{"formula": "Ir2Nb3Zr3", "sg": "Pmm2", "xc": "OFR2", "remark": "doubtful: it includes the strain energy of another functional's geometry", "ΔEf [eV atom⁻¹]": -0.44}